compound & space group & case & theory & remark & result \\
\hline
Ba₃Sr₄O₇ & Immm & n-type carriers & r2SCAN + SOC & - & maximum S²σ/τ at 600 K for abs(S) ≥ 100 μV/K 23 ×10¹⁰ W/(m K² s) \\
Bi2WO6 & Pca21 & holes & r2SCAN + SOC & - & (S²σ/τ)_max at room temperature 8.5 ×10¹⁰ W/(m K² s); (S²σ/τ)_max at T = 600 K 16 ×10¹⁰ W/(m K² s); (S²σ/τ)_max at T = 900 K 19 ×10¹⁰ W/(m K² s) \\
CaBi₂O₄ & Imma & hole carriers & HSE06 + SOC & - & (S²σ/τ)_max at room temperature 10 ×10¹⁰ W/(m K² s); (S²σ/τ)_max at T = 600 K 21 ×10¹⁰ W/(m K² s); (S²σ/τ)_max at T = 900 K 28 ×10¹⁰ W/(m K² s) \\
BiScSe3 & R3m & holes & HSE06 + SOC & - & (S²σ/τ)_max at room temperature 3.1 ×10¹⁰ W/(m K² s); (S²σ/τ)_max at T = 600 K 11 ×10¹⁰ W/(m K² s); (S²σ/τ)_max at T = 900 K 21 ×10¹⁰ W/(m K² s) \\
Ag₂MgGeTe₄ & I-42m & hole carriers & r2SCAN + SOC & The undoped crystal's own electrons and holes change the coefficient by 10 μV/K or more up to 10¹⁸ per cm³ at 300 K, up to 10¹⁹ at 600 K and up to 10²⁰ at 900 K, and the second set's often at heavier doping and lower temperature too. Those values, of which some even have their sign reversed, hang on the gap, and on giving electrons and holes the same relaxation time. r2SCAN usually makes a gap too narrow. HSE06 gives these bands a gap of 0.60 eV & (S²σ/τ)_max at room temperature 6.3 ×10¹⁰ W/(m K² s); (S²σ/τ)_max at T = 600 K 23 ×10¹⁰ W/(m K² s); (S²σ/τ)_max at T = 900 K 43 ×10¹⁰ W/(m K² s) \\
MgC2 & P42/mnm & electrons & HSE06 + SOC & - & (S²σ/τ)_max at room temperature 3.5 ×10¹⁰ W/(m K² s); (S²σ/τ)_max at T = 600 K 9.6 ×10¹⁰ W/(m K² s); (S²σ/τ)_max at T = 900 K 17 ×10¹⁰ W/(m K² s) \\
CsPO3 & Pnma & electrons & HSE06 + SOC & - & (S²σ/τ)_max at room temperature 2.9 ×10¹⁰ W/(m K² s); (S²σ/τ)_max at T = 600 K 8.2 ×10¹⁰ W/(m K² s); (S²σ/τ)_max at T = 900 K 15 ×10¹⁰ W/(m K² s) \\
HgCdTe₂ & Pmn2₁ & n-type carriers & r2SCAN + SOC & The undoped crystal's own electrons and holes change the coefficient by 10 μV/K or more up to 10¹⁸ per cm³ at 600 K and up to 10¹⁸ at 900 K, and the second set's often at heavier doping and lower temperature too. Those values hang on the gap, and on giving electrons and holes the same relaxation time. r2SCAN usually makes a gap too narrow. HSE06 gives these bands a gap of 0.45 eV & maximum S²σ/τ at 600 K for abs(S) ≥ 100 μV/K 1.7 ×10¹⁰ W/(m K² s); maximum S²σ/τ at 900 K for abs(S) ≥ 100 μV/K 3.5 ×10¹⁰ W/(m K² s) \\